DFT results

compound; functional; result
Mo³⁺:Cs2NaInCl6; our DFT code and PySCF (periodic CASCI); "²E level 1.184 eV; ⁴T2 absorption 2.550 eV; Stokes shift of ⁴T2 0.617 eV; emission energy 1.184 eV"
K2NaAlCl6:Mo³⁺; our DFT code and PySCF (periodic CASCI); "²E level 1.184 eV; Stokes shift of ⁴T2 0.533 eV; emission energy 1.184 eV"
Cr³⁺:Cs2LiInF6; embedded-cluster CASCI(3,5) on r2SCAN orbitals; "²E level 1.953 eV; Stokes shift of ⁴T2 0.387 eV; emission energy 1.325 eV"
Cr³⁺ in Rb2NaAlCl6 at P = 6 GPa; our DFT code and PySCF (periodic CASCI); "²E level 1.644 eV; Stokes shift of ⁴T2 0.299 eV; emission energy 1.391 eV"